SiO2 (P41212, No. 92), α-cristobalite, shear on (010) along [100], other stresses relaxed by r2SCAN meta-GGA -> effective elastic constant of the slowest sound wave at shear strain γ = 35% 16.1 GPa, effective elastic constant of the slowest sound wave at shear strain γ = 49% 14.9 GPa, effective elastic constant of the slowest sound wave at shear strain γ = 52.5% 7.7 GPa
the aqueous cleavage of the B-O bond of B(OH)F-OSi(OH)3 (a cluster model of borosilicate glass) by HF with H3PO4, 3 further explicit waters, etchant at 1 mol/L, its parts already together, associative path by ωB97M-V/SMD//B3LYP-D4 (remark: this method missed its lab check; the change with temperature is unreliable; rough, as its top isn't a saddle) -> Gibbs free energy barrier at 80 °C (largest rise from the reactants or any preceding minimum) 46.9 kJ mol⁻¹, log10 of the pseudo-first-order Eyring rate constant per bond in s⁻¹ at 80 °C and 1 mol/L preassociated etchant 5.9, Gibbs free energy barrier at 160 °C (largest rise from the reactants or any preceding minimum) 63.8 kJ mol⁻¹, log10 of the pseudo-first-order Eyring rate constant per bond in s⁻¹ at 160 °C and 1 mol/L preassociated etchant 5.3
3R-MoS2, C_i by HSE06 hybrid DFT (remark: a lower state may be missing; a charge may not be stable; this method missed its lab check) -> trap level Et − Ev (-2/-1) 1.03 eV, trap depth Ec − Et (-2/-1) 0.27 eV
near-interface Ga vacancy, HfO2 on (110) GaAs, in GaAs, 3.3 Å off interface 2, lower face (110) of GaAs against HfO2, bonded to 4 As by HISS (remark: one site in one model; the defect moves or rebonds away from this site; a broken-symmetry spin state; the same calculation in HSE06 missed its lab check) -> effective correlation energy U_eff at charge state 0 -0.87 eV